At the rev-vdW-DF2 level, TiVGe4 [F222, no. 22] (uniaxially strained by -0.8% along [100]) shows a N(E) within ~0.2 eV of EF of 0.461 states/eV per atom. At the PBEsol level, ScGaO3 [R32] shows a heat of formation of -2.75 eV per atom. At the PBEsol+D3 level, ordered ZnSe0.5Te0.5 [P3m1, no. 156] (ε_biax = +2% in the (0001) plane) shows a lowest Γ-point phonon frequency excluding acoustic modes (imaginary reported as negative) of 38.91 cm-1. At the PBEsol level, Li2CuBi [Fm-3m, no. 225] (at a pressure of 4 GPa) shows a calculated electronic band gap of 0.00 eV. At the PBE level, V4CoP [P4/mcc, no. 124] shows a largest atomic spin magnetic moment of 0.000 Bohr magnetons. According to r²SCAN, Bi5Sb3S12 [Pm, no. 6] (cell parameters taken from Bi5Sb3Se12) has a calculated electronic band gap of 1.45 eV. At the HSE06 level, ordered InP0.25As0.75 [P-4m2, no. 115] shows a calculated electronic band gap of 0.43 eV. According to LDA, Cd4HgS5 [Imm2] has an effective mass of electrons of 0.06 m₀.